DFT results

Ba2AuP in Fm-3m | GGA-PBEsol (remark: doubtful) | mean electronic relative permittivity: 19.98 | long-wavelength refractive index (mean over directions): 4.469
orthorhombic RaBaSe2 in Pmmn, orthorhombic, 2 + 2 superlattice | r²SCAN | static dielectric constant: 12
monoclinic SnGeSi in C2/m, monoclinic, -2.4% biaxial strain in the (100) plane | LDA | density of states within about 0.2 eV of the Fermi level: 0.035 states/eV per atom | energy relative to the unstrained cell: 13.66 meV/atom | mean in-plane stress, positive in tension: -3.786 GPa
rhombohedral ordered GaSe0.5S0.5 in R3m, rhombohedral, +2% biaxial strain in the (0001) plane | r2SCAN+D3(BJ) | energy relative to the unstrained cell: 7.046 meV/atom | mean in-plane stress, positive in tension: 2.488 GPa
monoclinic Cd2PbRb2Se4 in C2/m, monoclinic | PET-OMat-S+D3(BJ) (machine-learned potential) | formation energy: -0.8 eV per atom
hexagonal Zn6Ti2Sc in P6/mmm, hexagonal, on the lattice of ScZr2Zn6 | LDA | density of states within about 0.2 eV of the Fermi level: 0.902 states/eV per atom
orthorhombic Ni5Ag in Pmmm, orthorhombic | EAM (force field) | lowest optical phonon at the zone centre (negative if imaginary): 78.69 cm⁻¹
In3NPSb in P3m1 | MS1 | volume: 25 Å³ per atom
orthorhombic Ni2NbW6Ta3 in Immm, orthorhombic | PET-OMat-S (machine-learned potential) | volume: 16 Å³ per atom
In in P63/mmc, started as P63/mmc | GGA-PBEsol (remark: doubtful: the k-mesh, or the interpolation on it, may be too coarse) | density of states within about 0.2 eV of the Fermi level: 0.456 states/eV per atom
cubic TiMg6O8 in Fm-3m, cubic, -1.5% uniaxial strain along [001] | LDA | energy relative to the unstrained cell: 1.618 meV/atom | uniaxial stress, positive in tension: -3.669 GPa
tetragonal Al3W8C in P422, tetragonal | HSE | lowest optical phonon at the zone centre (negative if imaginary): 80.84 cm⁻¹
Ru2Al3 in P-3m1 | PET-OMat-S (machine-learned potential) | volume: 16 Å³ per atom
tetragonal Al2CuRu3 in P4/mmm, tetragonal | GGA-PBEsol | volume: 13 Å³ per atom
ZrPbO4 in I41md | r²SCAN | electron effective mass: 0.29 electron masses
Sc3Al4Ge2 in P-62m, on the lattice of Y3Al4Ge2 | r²SCAN | mean distance to the nearest neighbour: 2.754 Å | mean distance from the Sc site to its 11 nearest neighbours: 3.123 Å
tetragonal Cd4RbP2As in P4/mmm, tetragonal | LDA | formation energy: -0.1 eV per atom
In2AlP2As in Cm, at 1 GPa | DD-RSH-CAM | theoretical band gap: 1.8 eV
monoclinic Cd3SSeTe in Cm, monoclinic | HSE | electron effective mass: 0.12 electron masses
monoclinic Ti2SO2 in C2, monoclinic | AM05+U (remark: doubtful: it includes the strain energy of another functional's geometry) | energy of mixing from Ti2O3 and Ti2S3 in the Immm structure: 168.8 meV/atom
hexagonal TaYB4 in P6/mmm, hexagonal, on the lattice of YVB4 | r²SCAN | mean distance to the nearest neighbour: 2.022 Å | mean distance from the Ta site to its 12 nearest neighbours: 2.401 Å
YInF6 in Fm-3m | GGA-PBEsol | lowest optical phonon at the zone centre (negative if imaginary): 18.44 cm⁻¹ | mean electronic relative permittivity: 2.042 | long-wavelength refractive index (mean over directions): 1.429 | birefringence (extraordinary less ordinary index): 0.000
tetragonal VZrGe in P4/nmm, tetragonal | HSE12s | volume: 17 Å³ per atom
BaSr2InO in P4/mmm | revTPSS | density of states within about 0.2 eV of the Fermi level: 0.818 states/eV per atom